Simulation summary

## an extra Br atom in amorphous TaN, in one cell, at the most stable site, with nearby atoms Ta 2.55, N 2.81, N 2.84, N 2.86, Ta 2.86, Ta 2.92, Ta 3.00, Ta 3.06, Ta 3.14 Å away
r²SCAN results
remark: a learned potential made the glass
Br net atomic charge (Bader partitioning): -0.65 e
estimated partial volume per Br atom: 13.7 Å^3
max. host atom displacement (N moves most): 1.39 Å

## bare Co(0001) surface, Br atom (bonded to Hf, and to Co of the surface; one of 2 alike) of intact adsorbed HfBr4, areal coverage of 1.19 per square nanometer
r2SCAN on r2SCAN+rVV10 geometries results
Q_Bader of Br (ground state): -0.58 e
q_Bader(Br) with the core hole (hole charge included): -0.01 e
increase in the adsorbate's Bader electron population with the core hole (an overestimate of the charge transfer): 0.64